Simulation summary

Formula; Symmetry; System; Functional; Formation energy [eV/atom]
Al4GeC2; P21, #4; -; r²SCAN; 0.10
CaAl5P3; P21/m, #11; -; r²SCAN; -0.61
Ti2Co2NiCuIn2; P-4m2; -; GGA-PBEsol; -0.28
V5SiO8; F-43m, #216; -; r2SCAN+U; -2.50
FeCoPt2; P4/mmm; -; r²SCAN; -0.29
V5Mn2Zn3; Pm, #6; -; r²SCAN; -0.09
Ba6In4NOClF24; Pm, #6; -; r²SCAN; -3.24
Ca3O2; P-3m1, #164; -; r²SCAN; -2.46
MnSc2HfSe6; R3, #146; -; r2SCAN+rVV10; -1.57
CuCoScF7; P-1, #2; -; r2SCAN+U; -2.95
MnFe; R-3m, #166; -; r²SCAN; 0.14
Ti2In4Sn; P4/mbm; -; r²SCAN; -0.25
PdIn2GeTe5; P3m1; -; r2SCAN+rVV10; -0.28
Lu2ZrO5; P-1, #2; no spin; r²SCAN; -3.81
ScIn5O4; P-3m1, #164; -; r²SCAN; -1.61
calcite-type AlBO3; -; -; r²SCAN; -2.96
Fe2B3; Cmcm; -; r²SCAN; -0.10
CuAl2Sn2P5; C2, #5; -; r2SCAN+rVV10; -0.36
WNiBe; Pnma; -; r²SCAN; -0.19
Ti2W2C3; R-3m; -; r²SCAN; -0.62
HfTa2W4; R-3m; -; r²SCAN; -0.06
Cu3In2Sb4; P-42m, #111; -; r2SCAN+rVV10; 0.14
Al2VO4; R-3m, #166; -; r2SCAN+U; -2.88
MgTa2N4; P212121, #19; -; r²SCAN; -1.27